DFT results

| Crystal | Symmetry | Case | Theory | Remark | Result |
|---|---|---|---|---|---|
| TaRh₅Ga₄(110) slab | P4/mmm | 6.2 Å thick film | DFT-r2SCAN | - | workfunction 4.65 eV |
| NaLi₂LaP₂(112̄0) slab | P3̄m1 | 10.7 Å thick film | optB86b-vdW | - | ionization potential (IP) 3.99 eV |
| MgLaIrGe₂ | - | (100) film, roughly 12 angstroms thick | DFT-PBEsol | - | a-axis length 4.162 Å; cell parameter along the b axis 11.09 Å; average nearest-neighbor distance 2.626 Å; height difference Δz between the highest and lowest atoms 10.79 Å |
| Yb₄H₄Br₃Cl | I4mm | - | DFT-r2SCAN | - | bulk elastic modulus 23 GPa |
| Mo₆CoPt | P4/mmm | neutral antisite cobalt on the molybdenum sublattice (CoMo) (next to 2 Co, 8 Mo and 2 Pt), 32-site supercell | DFT-r2SCAN | - | average DOS within approximately ±0.4 eV of the Fermi level 0.959 states/eV per atom |
| Ti₂RhNiSb₂ | R3m | - | DFT-r2SCAN | - | a-axis length 4.239 Å; lattice parameter c 20.97 Å |
| barium titanium oxide (BaTiO₃) | P2₁/m | barium-site cesium (CsBa), 1/6 substitution | MACE-MPA-0 (machine-learned potential) | - | energy of substitution 3.10 eV |
| TaNi₃ | R3̄m | - | optB88-vdW | doubtful: it includes the strain energy of another functional's geometry | E_f -0.34 eV atom⁻¹ |